{"formula": "monoclinic In3GaSe4", "sg": "Cm", "xc": "PBE+D3(BJ)", "hole effective mass (harmonic mean over directions) [m₀]": 0.114}
{"formula": "Sb2STe2", "sg": "P3m1", "case": "Se substituting for S (site 2 of 3), 1 in 9", "xc": "PET-OMAD-S+D3(BJ) (machine-learned potential)", "energy of substitution [eV]": 0.1}
{"formula": "tetragonal SrLaCuO4", "sg": "I4mm", "case": "nitrogen at the oxygen position (next to 1 Cu and 1 La), 12.5% N substitution", "xc": "DFT (PBEsol)", "average DOS within approximately ±0.4 eV of the Fermi level [states/eV per atom]": 0.351}
{"formula": "MgCd3SSe3", "sg": "R3m", "xc": "SevenNet-l3i5 (machine-learned potential)", "elastic stiffness c44 [GPa]": 13.72, "Voigt-Reuss-Hill Poisson ratio ν_VRH": 0.348, "longitudinal sound velocity vl (polycrystalline) [km s⁻¹]": 3.824, "transverse sound velocity vt of the polycrystalline aggregate [km s⁻¹]": 1.846, "Debye temperature (elastic) [K]": 202.8}
{"formula": "TaMoSe4", "sg": "P-6m2", "case": "Bi substituting for Se (next to 3 Ta), 1 in 16", "xc": "DFT (r2SCAN)", "remark": "doubtful: it includes the strain energy of another functional's geometry", "energy of substitution [eV]": 2.1}
{"formula": "4H-Ge", "sg": "P63/mmc", "case": "neutral single vacancy (site 2 of 2), 32-atom supercell, referenced to the pure elements", "xc": "PET-OMat-S (machine-learned potential)", "formation enthalpy [eV]": 2.4}
{"formula": "(110) tetragonal SiO2 surface", "sg": "I-4", "case": "slab thickness = 6.3 Å", "xc": "DFT (PBE)", "average distance from each atom to its closest neighbor [Å]": 1.589, "film thickness t from the outermost nuclear positions [Å]": 5.825, "min. internuclear distance [Å]": 1.526}
{"formula": "(001) MnP-type RhGe surface", "case": "slab thickness = 6.5 Å", "xc": "DFT (r2SCAN)", "average DOS within approximately ±0.2 eV of the Fermi level [states/eV per atom]": 0.458}